DFT results

Pd4ScBa2Sb3 (C222), Rb atom occupying a Ba lattice site (RbBa), 1 in 6 | PBEsol | energy of substitution 1.90 eV
K3H2F (I4/mmm), O substituting for F, 1 in 9 | SevenNet-l3i5+D3(BJ) (machine-learned potential) | energy of substitution 3.42 eV
In3Ga5Se4S4 (P3m1), Bi substituting for Se (site 4 of 4), 1 in 12 | r²SCAN+rVV10 | energy of substitution 2.57 eV
211 MAX phase AlNb2C, Au atom occupying a Nb lattice site (AuNb), 1 in 16 | PET-OMat-S (machine-learned potential) | energy of substitution 2.65 eV
Cu4Pd8La (C2/m), Au atom occupying a Pd lattice site (AuPd) (12-fold site), 1 in 16 | optPBE-vdW (remark: doubtful: it includes the strain energy of another functional's geometry) | energy of substitution -0.16 eV
Mo2Ti2SeTe7 (P3m1), P atom occupying a Te lattice site (PTe) (site 2 of 7), 1 in 21 | rVV10 | energy of substitution 0.42 eV
In7Pd3 (Im-3m), Sn atom occupying an In lattice site (SnIn) (4-fold site), 1 in 28 | vdW-DF3-opt2 (remark: doubtful: it includes the strain energy of another functional's geometry) | energy of substitution 0.20 eV
Sn3Cu2Au (P-3m1), Ge atom occupying a Sn lattice site (GeSn) (site 2 of 3), 1 in 18 | HSE06 | energy of substitution 0.48 eV
Cd7S6Se (P1), Hg atom occupying a Cd lattice site (HgCd) (site 4 of 7), 1 in 14 | PET-OMAD-S (machine-learned potential) | energy of substitution 0.90 eV
Zn5HgTe6 (R3), Br atom occupying a Te lattice site (BrTe) (site 2 of 4), 1 in 12 | PET-MAD-S 1.6 (machine-learned potential) (remark: doubtful: this method may have relaxed the cell to another structure than the given one) | energy of substitution 0.18 eV
B8 AlAs, Re atom occupying an Al lattice site (ReAl), 1 in 36 | r2SCAN (remark: doubtful) | energy of substitution 1.75 eV
α-Y2NCl3, S atom occupying a Cl lattice site (SCl) (3-fold site), 1 in 12 | r²SCAN+D3(BJ)-ATM | energy of substitution 2.86 eV